Computed values

We ran DFT-PBEsol on cubic TiSnSrBaO6 (F-43m) (remark: doubtful: the cell and its end members may not have kept one structure) and found that its energy of mixing from Ba2SnTiO6 and Sr2SnTiO6 in the Fm-3m structure is 4.017 meV/atom.